1. Sr4Si3GeF4 (Pm): HSEsol (remark: doubtful: it includes the strain energy of another functional's geometry) energy relative to the composition-weighted average of SrGeF and SrSiF in their R-3m forms 1.512 meV atom⁻¹